First-principles data

compound  symmetry  case  functional  result
monoclinic Bi<sub>2</sub>Sb<sub>2</sub>SeTe<sub>5</sub>  Cm, #8  two-dimensional structure, 1-layer  PBE+D3(BJ)  average distance from each atom to its closest neighbor 3.024 Å; distance between the outermost atomic planes 7.500 Å; lattice parameter a 4.253 Å; lattice parameter b 7.364 Å
CsCl-type LaZn  -  (110) slab, 10.6-Å-thick slab  PBE  average distance from each atom to its closest neighbor 3.164 Å; height difference between the highest and lowest nuclei in the film 8.023 Å; shortest interatomic distance 3.123 Å
rhombohedral CoCuSi<sub>4</sub>  R-3m, #166  (11-20) slab, 5.8-Å-thick slab  PBEsol  average distance from each atom to its closest neighbor 2.317 Å; height difference between the highest and lowest nuclei in the film 4.016 Å; shortest interatomic distance 2.255 Å
CdSnSb2  R3m  (11-20) surface, 6.9 Å film  PBEsol  average distance from each atom to its closest neighbor 2.790 Å; height difference between the highest and lowest nuclei in the film 5.349 Å; shortest interatomic distance 2.757 Å
rhombohedral lithium gallium telluride (LiGaTe<sub>2</sub>)  R3m, #160  (11-20) slab, 4.3-Å-thick slab  PBEsol  average distance from each atom to its closest neighbor 2.554 Å; height difference between the highest and lowest nuclei in the film 3.183 Å; shortest interatomic distance 2.480 Å
rhombohedral PbCdTe<sub>2</sub>  R-3m, #166  (11-20) slab, 6.6-Å-thick slab  PBEsol  average distance from each atom to its closest neighbor 2.916 Å; height difference between the highest and lowest nuclei in the film 4.570 Å; shortest interatomic distance 2.799 Å
auricupride (AuCu<sub>3</sub>)  -  (111) slab, 6.4-Å-thick slab  PBEsol  average distance from each atom to its closest neighbor 2.572 Å; height difference between the highest and lowest nuclei in the film 4.357 Å; shortest interatomic distance 2.548 Å
3R-MoSSe  R3m, #160  two-dimensional structure, 1-layer  PBE+D3(BJ)  average distance from each atom to its closest neighbor 2.447 Å; distance between the outermost atomic planes 3.245 Å; lattice parameter a 3.215 Å